crystal, symmetry, method, remark, result
Pu2SeS2, Immm, r2SCAN+rVV10 shifted to the HSE06 gap, -, calculated offset of the absorption onset above the band gap 0.03 eV; direct absorption edge (α = 10 μm⁻¹) 2.33 eV; direct-transition absorption coefficient α(589 nm) 7.5 per μm; maximum theoretical PV efficiency for a 0.5-micrometer-thick absorber (direct absorption only) 22.6 %
BiV5O10, #12, r2SCAN+U shifted to the HSE06 gap, -, calculated offset of the absorption onset above the band gap 0.02 eV; direct absorption edge (α = 10 μm⁻¹) 1.25 eV; direct-transition absorption coefficient α(589 nm) 26 per μm; maximum theoretical PV efficiency for a 0.5-micrometer-thick absorber (direct absorption only) 30.0 %
CNS2F5, #2, r2SCAN+rVV10 shifted to the HSE06 gap, -, calculated offset of the absorption onset above the band gap 0.07 eV; direct absorption edge (α = 10 μm⁻¹) 4.65 eV; direct-transition absorption coefficient α(589 nm) 0.00 per μm; maximum theoretical PV efficiency for a 0.5-micrometer-thick absorber (direct absorption only) 0.0 %
La2H4Po, #166, r2SCAN shifted to the HSE06 gap + spin-orbit coupling, -, calculated offset of the absorption onset above the band gap 0.28 eV; direct absorption edge (α = 10 μm⁻¹) 2.42 eV; direct-transition absorption coefficient α(589 nm) 5.0 per μm; maximum theoretical PV efficiency for a 0.5-micrometer-thick absorber (direct absorption only) 20.6 %
Cs3AmF8, #139, r2SCAN shifted to the HSE06 gap, -, calculated offset of the absorption onset above the band gap 0.64 eV; direct absorption edge (α = 10 μm⁻¹) 3.36 eV; direct-transition absorption coefficient α(589 nm) 0.00 per μm; maximum theoretical PV efficiency for a 0.5-micrometer-thick absorber (direct absorption only) 3.1 %
BaAu2GeSe3S, P1, r2SCAN+rVV10 shifted to the HSE06 gap, -, calculated offset of the absorption onset above the band gap 1.05 eV; direct absorption edge (α = 10 μm⁻¹) 2.79 eV; direct-transition absorption coefficient α(589 nm) 0.57 per μm; maximum theoretical PV efficiency for a 0.5-micrometer-thick absorber (direct absorption only) 13.8 %
Y4Te3Se4, #12, r2SCAN+rVV10 shifted to the HSE06 gap, -, calculated offset of the absorption onset above the band gap 0.18 eV; direct absorption edge (α = 10 μm⁻¹) 2.75 eV; direct-transition absorption coefficient α(589 nm) 0.00 per μm; maximum theoretical PV efficiency for a 0.5-micrometer-thick absorber (direct absorption only) 16.0 %
SrYAgS3, #11, r2SCAN shifted to the HSE06 gap, -, calculated offset of the absorption onset above the band gap 0.61 eV; direct absorption edge (α = 10 μm⁻¹) 3.77 eV; direct-transition absorption coefficient α(589 nm) 0.017 per μm; maximum theoretical PV efficiency for a 0.5-micrometer-thick absorber (direct absorption only) 7.5 %
Sc2TiS4, #12, r2SCAN shifted to the HSE06 gap, -, calculated offset of the absorption onset above the band gap 0.41 eV; direct absorption edge (α = 10 μm⁻¹) 1.50 eV; maximum theoretical PV efficiency for a 0.5-micrometer-thick absorber (direct absorption only) 20.9 %
Na4PrPu3S8, #166, r2SCAN shifted to the HSE06 gap, 4f levels left out, calculated offset of the absorption onset above the band gap 0.02 eV; direct absorption edge (α = 10 μm⁻¹) 2.76 eV; direct-transition absorption coefficient α(589 nm) 0.00 per μm; maximum theoretical PV efficiency for a 0.5-micrometer-thick absorber (direct absorption only) 15.3 %
Rb2LiAs, Cmcm, r2SCAN+rVV10 shifted to the HSE06 gap, -, calculated offset of the absorption onset above the band gap 0.30 eV; direct absorption edge (α = 10 μm⁻¹) 2.40 eV; direct-transition absorption coefficient α(589 nm) 6.2 per μm; maximum theoretical PV efficiency for a 0.5-micrometer-thick absorber (direct absorption only) 23.5 %
Ra2TeSe, R-3m, r2SCAN shifted to the HSE06 gap + spin-orbit coupling, -, calculated offset of the absorption onset above the band gap 0.19 eV; direct absorption edge (α = 10 μm⁻¹) 3.26 eV; direct-transition absorption coefficient α(589 nm) 0.00 per μm; maximum theoretical PV efficiency for a 0.5-micrometer-thick absorber (direct absorption only) 9.4 %
Ba3Al2N4, #15, r2SCAN shifted to the HSE06 gap, -, calculated offset of the absorption onset above the band gap 0.23 eV; direct absorption edge (α = 10 μm⁻¹) 2.84 eV; direct-transition absorption coefficient α(589 nm) 0.00 per μm; maximum theoretical PV efficiency for a 0.5-micrometer-thick absorber (direct absorption only) 11.7 %
GdTeI, #59, r2SCAN+rVV10 shifted to the HSE06 gap, -, calculated offset of the absorption onset above the band gap 0.34 eV; direct absorption edge (α = 10 μm⁻¹) 2.75 eV; direct-transition absorption coefficient α(589 nm) 0.00 per μm; maximum theoretical PV efficiency for a 0.5-micrometer-thick absorber (direct absorption only) 11.4 %
Cs6ZnFeO5, #8, r2SCAN+U+rVV10 shifted to the HSE06 gap, -, calculated offset of the absorption onset above the band gap 0.26 eV; direct absorption edge (α = 10 μm⁻¹) 3.84 eV; direct-transition absorption coefficient α(589 nm) 0.00 per μm; maximum theoretical PV efficiency for a 0.5-micrometer-thick absorber (direct absorption only) 6.6 %
Li4CuNBr2, #71, r2SCAN shifted to the HSE06 gap, -, calculated offset of the absorption onset above the band gap 0.03 eV; direct absorption edge (α = 10 μm⁻¹) 3.41 eV; direct-transition absorption coefficient α(589 nm) 0.00 per μm; maximum theoretical PV efficiency for a 0.5-micrometer-thick absorber (direct absorption only) 13.2 %
Ba6Te3Se2S, #12, r2SCAN+rVV10 shifted to the HSE06 gap, -, calculated offset of the absorption onset above the band gap 0.34 eV; direct absorption edge (α = 10 μm⁻¹) 2.98 eV; direct-transition absorption coefficient α(589 nm) 0.00 per μm; maximum theoretical PV efficiency for a 0.5-micrometer-thick absorber (direct absorption only) 7.6 %
LiAg2US4, P2/m, r2SCAN shifted to the HSE06 gap, -, calculated offset of the absorption onset above the band gap 0.12 eV; direct absorption edge (α = 10 μm⁻¹) 2.01 eV; direct-transition absorption coefficient α(589 nm) 15 per μm; maximum theoretical PV efficiency for a 0.5-micrometer-thick absorber (direct absorption only) 27.5 %
RbTl2Np3O12, #166, r2SCAN shifted to the HSE06 gap, -, calculated offset of the absorption onset above the band gap 0.78 eV; direct absorption edge (α = 10 μm⁻¹) 3.17 eV; direct-transition absorption coefficient α(589 nm) 0.00 per μm; maximum theoretical PV efficiency for a 0.5-micrometer-thick absorber (direct absorption only) 4.6 %
Cu3P4S3I3, #62, r2SCAN+rVV10 shifted to the HSE06 gap, -, calculated offset of the absorption onset above the band gap 0.35 eV; direct absorption edge (α = 10 μm⁻¹) 3.44 eV; direct-transition absorption coefficient α(589 nm) 0.00 per μm; maximum theoretical PV efficiency for a 0.5-micrometer-thick absorber (direct absorption only) 6.6 %
VTc2O8, #12, r2SCAN+rVV10 shifted to the HSE06 gap, -, calculated offset of the absorption onset above the band gap 0.23 eV; direct absorption edge (α = 10 μm⁻¹) 1.06 eV; direct-transition absorption coefficient α(589 nm) 57 per μm; maximum theoretical PV efficiency for a 0.5-micrometer-thick absorber (direct absorption only) 21.6 %
Fr2CuMnS4, #70, r2SCAN+rVV10 shifted to the HSE06 gap, -, calculated offset of the absorption onset above the band gap 0.17 eV; direct absorption edge (α = 10 μm⁻¹) 1.07 eV; direct-transition absorption coefficient α(589 nm) 9.8 per μm; maximum theoretical PV efficiency for a 0.5-micrometer-thick absorber (direct absorption only) 24.1 %
PbMnCl5, #15, r2SCAN+U+rVV10 shifted to the HSE06 gap, -, calculated offset of the absorption onset above the band gap 0.34 eV; direct absorption edge (α = 10 μm⁻¹) 2.98 eV; direct-transition absorption coefficient α(589 nm) 0.00 per μm; maximum theoretical PV efficiency for a 0.5-micrometer-thick absorber (direct absorption only) 12.5 %
RbIrHCl6, #6, r2SCAN+rVV10 shifted to the HSE06 gap, -, calculated offset of the absorption onset above the band gap 0.34 eV; direct absorption edge (α = 10 μm⁻¹) 1.99 eV; maximum theoretical PV efficiency for a 0.5-micrometer-thick absorber (direct absorption only) 22.1 %